A Si atom (in SiH3; bonded to 3 H, and to N of the surface) of the adsorbed product of the step SiH3(NiPr2) → SiH3* + NiPr2* on clean AlN(10-10) (coverage 1.08 per nm²) was studied in HSE06 ΔSCF on r²SCAN+rVV10 geometries (remark: not checked against measurements; the product may have lower forms), where its core-level Si 2p3/2 binding-energy shift (relative to Si bonded to 3 H and N in gaseous SiH3(NiPr2)) equals -0.07 eV.
Within PBEsol ΔSCF on r²SCAN+rVV10 geometries, a Si atom (bonded to O and 3 C) of intact adsorbed SiMe3(OH) on bare Mo(110) surface (coverage 0.89 per nm²) (remark: not checked against measurements; the hole is probably overscreened in this small cell) is found to have a core-level Si 2p3/2 binding-energy shift (relative to Si bonded to O and 3 C in gaseous SiMe3(OH), after adding the adsorbate-free surface's work function) of -0.23 eV.
Within PBEsol ΔSCF on r²SCAN+rVV10 geometries, a Si atom (bonded to O and 3 C) of intact adsorbed SiMe3(OH) on bare Ir(111) surface (coverage 0.98 per nm²) (remark: not checked against measurements) is found to have a core-level Si 2p3/2 binding-energy shift (relative to Si bonded to O and 3 C in gaseous SiMe3(OH), after adding the adsorbate-free surface's work function) of -0.01 eV.